DFT results

CoNiGeSi in Pmmm | DFT (PBE) | DOS near E<sub>F</sub> (about ±0.2 eV) 0.588 states/eV per atom | average band velocity magnitude at E<sub>F</sub> 4.588 10⁵ m/s
Ag-Co-Sn compound AgCo<sub>2</sub>Sn in Pmm2, no. 25 | MACE-MPA-0 (machine-learned potential) | K<sub>0</sub> 98 GPa
CaMg<sub>2</sub>Sb<sub>2</sub> (calcium magnesium antimonide) in P-3m1, no. 164, uniaxially strained by +1.2% along [1-100] | DFT (PBE) | effective mass of electrons 0.30 m_e
Na-Zn-Al compound NaZn<sub>2</sub>Al<sub>2</sub> in I4/mmm, no. 139 | PET-OMat-S (machine-learned potential) | minimum optical phonon frequency ω<sub>min</sub> at the Γ point (imaginary modes negative) 94.72 cm-1